compound, symmetry, case, method, result
barium lanthanum titanium nitride BaLaTi2N5, #123, -, SevenNet-l3i5 (machine-learned potential), elastic constant C44 61.90 GPa; Poisson's ratio (Hill average) 0.314; longitudinal speed of sound in a polycrystal 6.499 km/s; transverse speed of sound in a polycrystal 3.385 km/s; elastic Debye temperature 463.2 K
P8S9, #166, -, r2SCAN+D3(BJ), volume 18.2 Å³ per atom
Sc8Te3Se9, C2, "+4.5% biaxial strain in the (010) plane, other dimensions held", DFT-r2SCAN, "energy relative to the unstrained cell 33.07 meV/atom; mean in-plane stress, positive in tension 4.174 GPa"
iron cobalt nitride Fe4Co4N, #139, applied [110]–[001] shear of +2.4%, DFT (LDA), net magnetic moment 1.68 μB per atom